DFT results

Ni(111) (clean surface), N atom (in NH2; bonded to 2 H, and to 2 Ni of the surface; one of 2 alike) of the adsorbed product of the step N2H4 → NH2* + NH2* (N2H4 dissociates at its N-N bond), surface coverage 1.20 nm⁻² / r2SCAN+rVV10 (remark: the product may have lower forms) / d_N-H: 1.02 Å / N(adsorbate)-Ni(surface) bond distance: 1.93 Å / height above the topmost non-hydrogen atom of the adsorbate-free surface: 1.6 Å
Zn diffusion along the (10-13)[1-210] symmetric tilt grain boundary in hcp Ru / r²SCAN (remark: this method missed its lab check) / energy change on segregation from the lowest-energy site in bulk Ru (negative if energetically favourable): -0.65 eV
gas-phase ligand exchange Pt(acac)2 + Al(CH3)2Cl → Pt(acac)Cl + Al(acac)(CH3)2, acac: acetylacetonate / transition-state theory with Eckart tunneling on PBE0-D3(BJ)//ωB97X-D3(BJ) (remark: not checked against measurements; overstated, as the saddle lies below the reactants; the pair may be trapped as a complex) / log₁₀[k∞(100 °C)/(cm³ molec⁻¹ s⁻¹)]: -14.9 / log₁₀[k∞(200 °C)/(cm³ molec⁻¹ s⁻¹)]: -15.1 / log₁₀[k∞(300 °C)/(cm³ molec⁻¹ s⁻¹)]: -15.1 / log₁₀[k∞(400 °C)/(cm³ molec⁻¹ s⁻¹)]: -15.1
amorphous In-Ga oxide (In:Ga = 2:1), In atom (with a share of the trapped electrons; neighbours O at 2.16, 2.18, 2.18 and 2.21 Å; nearest metal In at 2.83 Å; 2.98 Å from the defect) at interstitial H (charge -1; as a hydroxyl; nearest metals In at 2.8 Å, In at 2.9 Å, Ga at 2.9 Å, In at 3.0 Å and In at 3.1 Å) / LAK on r2SCAN geometries (remark: such values missed their lab check, which had only other elements; a learned potential made the glass; metals trap two of the electrons, and in HSE06 such forms are almost never as stable as charge +1; includes a lasting rearrangement of the glass) / indium-115 quadrupolar coupling C_Q: 233 MHz / asymmetry parameter of the nuclear quadrupole interaction: 0.72
non-crystalline In–Ga–Zn oxide with [In]:[Ga]:[Zn] = 2:1:1, Ga atom (bonded to 5 O; 2.96 Å from the defect) at interstitial H (charge -1; as H on metal; nearest metals Ga at 1.6 Å, In at 2.6 Å, Ga at 2.7 Å, Zn at 2.7 Å and Ga at 2.8 Å) / HSE06 on r2SCAN geometries (remark: such values missed their lab check; a learned potential made the glass; usually not the lowest form at this charge; the sign means little, as η is near 1) / ⁷¹Ga quadrupolar coupling constant C_Q: -9.4 MHz
AlAs (aluminum arsenide) (space group F-43m, cubic), Mn substituting for Al at the As core of a 90° Shockley partial, Burgers vector 1/6⟨112⟩, line along ⟨110⟩, glide plane (111), core structure: glide set, with the double-period reconstruction, one defect per 16.1 Å of line / r²SCAN (remark: this method missed its lab check in Si; includes the potential of a charged line, which depends on the cell) / segregation energy to the dislocation with EF at VBM + 0.78 eV, sign chosen so that positive means attraction: 0.81 eV / segregation energy to the dislocation with EF at VBM + 1.18 eV, sign chosen so that positive means attraction: 0.81 eV
a Si dangling bond (backed by three Si) near the interface of Al2O3 on Si(001), 0.5 Å into the Si from interface 2, the lower (001) face of Si against Al2O3, total charge 0, reaction: Si-H + H2O → Si-OH + H2 / HISS (remark: one path at one site in one model; not checked against measurements) / reverse energy barrier: 2.33 eV
TiN(111) capped by a complete NH layer occupying the next N layer's sites, reaction N-H* + ZnEt2 → N-ZnEt* + C2H6 (first ligand exchange), surface cell area 0.93 nm² / RPBE//r2SCAN+rVV10 (remark: r2SCAN+rVV10 missed its lab check on barriers) / barrier height referenced to the adsorbed state: 1.18 eV / transition-state energy relative to the separated reactants: 1.56 eV / ΔE‡_rev (adsorbed products): 2.02 eV / overall kinetic barrier for reaction and desorption (largest cumulative climb between any state and a later one): 1.56 eV
interstitial H near the interface of ZrO2/SiO2 on Si(001), 2.4 Å into the amorphous ZrO2 from interface 2, the first interface of SiO2 with ZrO2, bonded to 1 O at charge +1, bonded to 2 Zr at charge -1 / HSE06 (remark: one site in one model; the H stays a proton, with its electrons on the stack's own atoms; this method missed its lab check) / isotropic 91Zr hyperfine splitting constant of the atom bearing the most spin density, in the 0 charge state: -86.4 MHz
m-hafnia, pair made of Ta substituting for Hf and Y substituting for Hf, charge +1, spin 1/2, about C1 symmetry, nucleus: O with 3 Hf at 2.03 to 2.15 Å, 2.76 Å from the atom with the most spin / HSE06 / isotropic ¹⁷O HFCC: -9.46 MHz / ¹⁷O dipolar hyperfine coupling T (A∥ = a_iso + 2T): -9.69 MHz / nuclear quadrupole coupling constant of ¹⁷O: -1.29 MHz / nuclear quadrupole coupling asymmetry η: 0.87 / atomic spin population (Voronoi partitioning): 0.055 electrons / atomic s spin population ρs (PAW sphere): 0.002 electrons
non-crystalline In–Ga–Zn oxide with [In]:[Ga]:[Zn] = 1:4:1, 48 Ga atoms, quenched structure 4, no defects / r²SCAN (remark: not checked against measurements; a learned potential made the glass) / mean initial-state Ga 1s BE shift of the 27 atoms with 4 O nearest neighbors (vs. the overall Ga mean): 0.08 eV / mean initial-state Ga 1s BE shift of the 19 atoms with 5 O nearest neighbors (vs. the overall Ga mean): -0.11 eV
C on O's site with added F near the interface of amorphous SiO2 on amorphous InGaZnO4 (model 2), 1.9 Å into the amorphous InGaZnO4 from interface 1 / TASK (remark: one site in one model; shallow levels aren't counted; includes a wider rearrangement of the stack; its depth differs with its charge) / stable charge state q at EF = EV (amorphous InGaZnO4): 5 e / stable defect charge for the Fermi level at the bottom of the conduction band of amorphous InGaZnO4: 1 e